{"formula": "Pd", "sg": "Fm-3m", "case": "bound vacancy–fluorine pair, vacancies in thermal equilibrium, F2 partial pressure of 1 bar, neglecting compound formation", "xc": "r²SCAN+rVV10 on rescaled r²SCAN geometries", "remark": "not checked against measurements; run without spin, though r2SCAN would give the crystal moments; beyond the dilute limit, so only a formal value", "log10 of the solubility in F atoms per host atom (100 °C)": -0.2, "log10 of the solubility in F atoms per host atom (400 °C)": -0.9, "log10 of the solubility in F atoms per host atom (800 °C)": -1.2}
{"formula": "Co", "sg": "P6_3/mmc", "case": "bound vacancy–fluorine pair, ferromagnetic host with equilibrated vacancies, in 1 bar HF + 1 bar H2, compound phases excluded", "xc": "PBEsol on rescaled RPBE geometries", "remark": "not checked against measurements", "log10 of the solubility in F atoms per host atom (100 °C)": -53.0, "log10 of the solubility in F atoms per host atom (400 °C)": -30.9, "log10 of the solubility in F atoms per host atom (800 °C)": -20.6}